DFT results

formula; symmetry; method; remark; energy of mixing ΔE_mix (reference states: MnNi3Se4 and MnNi3Te4, both in space group P-43m) [meV per atom]
MnNi3Te3Se; R3m; optB86b-vdW; doubtful: it includes the strain energy of another functional's geometry; -5.598